DFT results

Crystal	Space group	System	Theory	Result	expt.
Sc-Zr-Co compound Sc2ZrCo3	P4/mmm, No. 123	Ta incorporated on the Sc sublattice, 1/8 substitution	r²SCAN-L	density of states N(E) averaged over approximately EF ± 0.4 eV 0.466 states/eV per atom; spin polarisation near the Fermi level 50.41 %; maximum atom-resolved spin moment 1.068 μ_B	-
D019 GaFe3	-	-	AM05+SOC	density of states N(E) averaged over approximately EF ± 0.4 eV 0.806 states/eV per atom; maximum atom-resolved spin moment 2.257 μ_B; maximum on-site orbital magnetic moment (absolute value) 0.058 μ_B	GaFe3 (Fm-3m): ordered moment = 2.18 μB (for Fe, 298 K, site D)